Computed values

Q: What does ωB97M-V//ωB97X-D3(BJ) give for the gas-phase ion-pair formation e⁻ + MoCl(NMe2) → MoCl⁺ + NMe2⁻ + e⁻ (remark: not checked against measurements)?
A: The 0 K thermochemical limit for the reaction is 10.45 eV.

Task: estimate the CCSD(T)//ωB97X-D3(BJ) result for the O2CH⁺ (isomerized) + Pt + 2e⁻ channel in electron-impact ionization of gas-phase Pt(O2CH) (remark: not checked against measurements; a ground state's spin is unsure).
Answer: 0 K thermochemical limit for the reaction 10.60 eV

Task: estimate the B2GP-PLYP-D3(BJ)//ωB97X-D3(BJ) result for the gas-phase dissociative electron attachment e⁻ + MoO2Cl2(OH2) → MoO2Cl2⁻ + H2O (remark: not checked against measurements).
Answer: 0 K thermochemical limit for the reaction -2.02 eV

Task: estimate the B2GP-PLYP-D3(BJ)//ωB97X-D3(BJ) result for the TiBr⁺ + Cl + 2e⁻ channel in electron ionization of gaseous TiClBr (remark: not checked against measurements).
Answer: 0 K thermochemical limit for the reaction 11.98 eV